formula & space group & system & theory & result \\
\hline
HgGaSbTe & R3m, No. 160 & (11$\bar{2}$0) surface plane, thickness t = 6.6 Å & HSE & computed bandgap 0.91 eV \\
La$_2$Pt$_2$Au & P4/mbm, No. 127 & (100) surface plane, thickness t = 11.5 Å & r²SCAN & mean NN distance 2.888 Å; geometric slab thickness excluding atomic radii 10.47 Å; minimum nearest-neighbour distance 2.780 Å \\